DFT results

Q: What does RPBE give for interface diffusion of Ta along the Rh(111)‖3C-SiC(111) coincidence interface (Si-terminated 3C-SiC) (4:3 lattice match, 30° rotation, strains of 0.7% and 0.7% in SiC) (remark: the same calculation in r2SCAN missed its lab check; an idealized interface)?
A: The energy penalty for substitutional occupancy by Ta relative to its most stable state there is 0.00 eV and the energy of the Ta–vacancy complex on Rh sites above the most stable Ta configuration there is 1.16 eV.

Task: estimate the LAK on r2SCAN geometries result for an O atom (bonded to 4 Zn; 2.52 Å from the defect) at an O vacancy (charge 0; the missing O was bonded to 1 Ga and 2 Zn; nearest metals Zn at 1.3 Å, Ga at 1.6 Å, Ga at 2.8 Å, Zn at 2.9 Å and Zn at 3.4 Å) in amorphous 1:3:6 indium-gallium-zinc oxide (remark: such values missed their lab check; a learned potential made the glass).
Answer: ¹⁷O quadrupolar coupling constant C_Q 2.06 MHz

Q: What does r2SCAN+rVV10 give for a wurtzite-phase Al0.67Sc0.33N(0001) layer between two molybdenum (110) contacts held at the same potential (8 cation planes thick, ordered alloy with zigzag chains of the rarer cation, bcc Mo strained to fit the film, single domain, with Mg in place of all the outermost cations at its top interface, polarized away from the top interface, planes counted from the interface that the polarization points away from) (remark: not checked against measurements)?
A: The g(E_F) for cation layer 7 is 0.0099 per eV per cation and the g(E_F) for cation layer 8 is 0.053 per eV per cation.

Task: estimate the r2SCAN result for an O atom (bonded to 1 In, 2 Ga and 1 Zn; 2.61 Å from the defect) at an O vacancy holding one H (charge +1; as H on metal; the missing O was bonded to 2 In, 1 Ga and 1 Zn; nearest metals Ga at 2.1 Å, In at 2.2 Å, Zn at 2.3 Å, In at 2.9 Å and Ga at 3.5 Å) in amorphous 2:3:1 indium-gallium-zinc oxide (remark: such values missed their lab check; a learned potential made the glass).
Answer: ¹⁷O quadrupolar coupling constant C_Q -2.67 MHz and electric field gradient asymmetry parameter 0.43

Task: estimate the DD-PBE0 on HSE06 geometries result for a vacancy–Si defect pair (Vac(O)–Si(Y)) in C-type yttrium oxide (charge +2, spin 1/2, on the Y site with 6 O at a mean 2.28 Å, about C1 symmetry, nucleus: Si with 4 O at 1.68 to 1.69 Å, part of the defect, 3.74 Å from the atom with the most spin) (remark: the isotropic part lacks core polarization).
Answer: ²⁹Si isotropic hf coupling (A_xx + A_yy + A_zz)/3 3.19 MHz and ²⁹Si dipolar hyperfine coupling T (A∥ = a_iso + 2T) -0.30 MHz

Task: estimate the PBEsol on HSE06 geometries result for an O vacancy with added 2 H (charge +2; 5.9 Å into the amorphous InGa3Zn2O8 from the interface; nearest its centre are H at 1.0 Å, O at 1.7 Å and H at 1.8 Å) in a stack of a-HfO2 on a-InGa3Zn2O8 (remark: atoms' shifts narrowly missed their lab check; one small model of the interface; includes a wider rearrangement of the stack; atoms move off their sites; the passivant doesn't stay bonded at the defect).
Answer: initial-state Ga 2p XPS shift produced by the defect at a single atomic site 3.8 Å from its center 0.25 eV, initial-state Zn 2p XPS shift produced by the defect at a single atomic site 3.8 Å from its center 0.57 eV, initial-state O 1s XPS shift produced by the defect at a single atomic site 3.9 Å from its center 0.39 eV, initial-state O 1s XPS shift produced by the defect at a single atomic site 4.1 Å from its center 0.44 eV, initial-state Ga 2p XPS shift produced by the defect at a single atomic site 4.2 Å from its center 0.61 eV and initial-state O 1s XPS shift produced by the defect at a single atomic site 4.2 Å from its center 0.31 eV

Task: estimate the rev-vdW-DF2 result for COOH adsorbed on Mo(321) with an Br precoverage of 6.3 nm⁻² (slab area 1.11 × 10⁻¹⁴ cm² per cell).
Answer: net Bader charge of the adsorbate -0.80 e, ΔWF on adsorption 0.14 eV and upper end of the adsorbate's harmonic vibrational spectrum 3362 1/cm

Q: What does ωB97X-D3(BJ) give for the transition state of the gas-phase protolysis Si(CH3)3(N(CH3)2) + HBr → SiBr(CH3)2(N(CH3)2) + CH4 (on the singlet potential energy surface)?
A: The imaginary frequency magnitude is 366 1/cm, the length of the additional Si-H bond between the two reactants is 1.94 Å, the Si-H Mayer bond order (extra bond between the reactants) is 0.13 and the Σq_Hirshfeld (atoms of reactant 1) is 0.40 e.

Q: What does HSE06 give for an N dangling bond (backed by two Si) with Se in place of the N near the interface of Si3N4 on the polar faces of Al0.25Ga0.75N (3.3 Å into the amorphous Si3N4 from interface 1, the metal face, (0001), of Al0.25Ga0.75N against Si3N4) (remark: one site in one model; the defect moves or rebonds away from this site; not checked against measurements)?
A: The passivation reaction energy (negative if exothermic) exchanging atoms with trigonal Se and N2 molecules (Fermi level at mid-gap of Al0.25Ga0.75N) is 0.71 eV.

Task: estimate the RPBE at r2SCAN's lattice result for a P–B defect pair (P(N)–B(Ga)) in gallium nitride (charge 0, Cs symmetry, local vibrational mode: the highest of 7).
Answer: harmonic frequency 835 1/cm

Q: What does transition-state theory on r2SCAN+rVV10 give for an isolated F adatom on the bare MgO(100) surface (remark: this method missed its lab check on barriers; only a scale, as the barrier is under 3 kT)?
A: The adatom hop rate per path along the easy diffusion direction at 25 °C is 1.8e+12 s⁻¹, the adatom hop rate per path along the easy diffusion direction at 100 °C is 2.1e+12 s⁻¹, the adatom hop rate per path along the easy diffusion direction at 250 °C is 2.5e+12 s⁻¹ and the adatom hop rate per path along the easy diffusion direction at 400 °C is 2.7e+12 s⁻¹.

Task: estimate the PBEsol result for the band of the antisymmetric deformation of CH3 bonded to Al (4 modes per cell) at the reacting site before the step AlMe2* → AlMe* + Me* (earlier: AlMe3 monomer dissociates at its bond to Me) on clean amorphous InGaZnO4 surface (computational cell 1.2 nm² in area) (remark: such values missed their lab check in r2SCAN+rVV10; one small patch, and a learned potential made the glass).
Answer: mean harmonic wavenumber weighted by IR intensity 1373 1/cm

Q: What does r2SCAN give for amorphous Ir45Ta55 with one Ta atom replaced by Ga (site average) (remark: not checked against measurements; a learned potential made the glass; some hops end in hardly any well; only 2 sites gave a value; sites were chosen for an easy hop of the host's atom)?
A: The migration barrier into a neighboring Ta vacancy is 0.13 eV.

Q: What does r2SCAN+rVV10 give for the reaction Al* + TMEDA(g) → Al(TMEDA)* (TMEDA = tetramethylethylenediamine) at a top Al atom (originally bonded to 5 F) on α-AlF3(11-20) (1.39 nm² cell) (remark: not checked against measurements)?
A: The reaction energy ΔE for taking up the ligand is -3.15 eV.

Task: estimate the RPBE on r2SCAN geometries result for dissolved Ni in ZrC (space group Fm-3m) (rich limits set by the pure elements or spontaneous vacancies, ignoring other compounds) (remark: the same calculation in r2SCAN missed its lab check).
Answer: equilibrium E_a for C-vacancy-assisted diffusion from the ground-state site, Zr-rich 2.29 eV and activation energy for C-vacancy-mediated diffusion at equilibrium under C-rich conditions, referenced to the most stable site 3.17 eV

Q: What does ωB97X-D3(BJ) give for the transition state of the gas-phase ligand exchange RuHF4 + SiH4 → RuH2F3 + SiH3F (doublet path) (remark: spin-contaminated)?
A: The bond-forming Si···F distance is 2.08 Å and the Mayer bond order of the incipient Si···F bond is 0.33.

Q: What does PBEsol ΔSCF on r2SCAN geometries give for a W atom (bonded to 1 H at 1.84 Å and 11 W at 2.67 to 3.19 Å; bonded to the added H; 3.2 Å into the electrode from the electrode's outer plane that the polarization points away from) at interstitial H (3.1 Å into the electrode from the electrode's outer plane that the polarization points away from) in a stack of metal–insulator–metal stack of o-Hf0.5Zr0.5O2 and two W(001) contacts, enriched in oxygen by 6.0 atoms per nm² (remark: atoms' shifts narrowly missed their lab check; one small model of the interface; the stack has a lower, rebuilt form)?
A: The W 4f7/2 BE (vs. E_F, calibrated to one measured line) is 31.07 eV, the ΔBE of W 4f (reference: mean line inside the electrode, defect absent) is 0.03 eV, the W 4f initial-state shift with respect to the average binding energy in the electrode interior of the defect-free stack is 0.04 eV and the W 4f final-state shift vs. the mean peak position in the electrode interior in the absence of the defect is -0.01 eV.

Q: What does r2SCAN+rVV10 give for SiHMe3 adsorbed on amorphous HfO2 with 6.7 F per nm² (molecularly adsorbed at 0.84 per nm²) (remark: one small patch, and a learned potential made the glass; the surface is metastable, as it has a lower form)?
A: The net Bader charge of the adsorbate is 0.06 e and the adsorption-induced change in vacuum level, ΔE_vac is -0.63 eV.

Q: What does r2SCAN give for substitutional Bi on the Zn site in zinc oxide (net spin moment: 1 μB for charge +2, 0 μB for charge +1) (remark: one charge would lose its carrier to a band; such barriers missed their lab check, and real ones can be far lower)?
A: The hole capture barrier E_b (classical, CCD, initial charge state q = +1) is 0.40 eV.

Task: estimate the PBEsol on rescaled r2SCAN geometries result for cleavage through a sheet of C on Si sites in the (111) plane of cobalt disilicide (space group #225) (CaF2-type structure, C areal density 2.05 nm⁻² or 1 per 4 in-plane primitive cells, neutral supercell, cut between layers spaced 1.53 Å, Si outermost on both faces) (remark: not checked against measurements; may be of another magnetic state).
Answer: rigid ΔW_sep per C atom (doped minus pure crystal) 0.56 eV, critical stress σ_c for rigid cleavage, estimated at the r²SCAN peak-stress opening 31.3 GPa and relative change in cohesive strength vs. the pure crystal (estimated at the r2SCAN peak-stress separation) 7.2 %

Q: What does HISS give for interstitial H near the Si3N4/Si(001) interface (0.4 Å from interface 1 in a-Si3N4, bonded to 1 N for q = +1 and to 1 Si for q = -1) (remark: one site in one model; one charge is only metastable; its rebonding leaves an atom further out short of a bond; its depth differs with its charge; the same calculation in HSE06 missed its lab check)?
A: The +1/0 CTL with respect to the VBM of Si is 1.90 eV.

Q: What does HSE06 on r2SCAN+rVV10 geometries give for N impurity replacing O at the 180° DW on (010) in the polar o-phase (Pca2_1) of Hf0.5Zr0.5O2 (with the tetragonal pattern kept and the polar layers in register, cations ordered in planes that alternate along c, at -1% biaxial strain across the polar axis, charge -1, defect at (0.25, 0.75, 0.25) of the non-polar parent's cell, 3-fold O site, one defect per 53 Å² of wall) (remark: not checked against measurements; the wall slides freely from some places; the wall is held partway through a step, so it depends on the defects' spacing; uncorrected for its images' field, which can attract the wall)?
A: The defect–domain-wall binding energy (positive = attractive) is 0.370 eV.

Q: What does RPBE//r2SCAN+rVV10 give for the etch step (*NH)(*O)2SiF + H2O(g) → (*O)2SiF(OH)···*NH2 (H2O adding across the Si-N back bond; NH in place of one of the site's O neighbours) on hydroxylated (101) surface of α-cristobalite SiO2 with 4.9 single silanol groups nm⁻² (periodic surface cell, 1.63 nm² in area) (remark: r2SCAN+rVV10 missed its lab check on barriers)?
A: The intrinsic activation energy (relative to the adsorbed reactant) is 1.57 eV, the transition state energy with respect to the separated reactants is 1.24 eV and the reverse activation energy is 0.82 eV.

Q: What does BEEF-vdW on rescaled rev-vdW-DF2 geometries give for inward hopping of P at the Pd (111) facet (P coverage 1.7 atoms/nm², from the most stable surface site to the most stable subsurface site up to 2.15 Å deep) (remark: not checked against measurements)?
A: The zero-point-exclusive overall barrier height is 0.88 eV.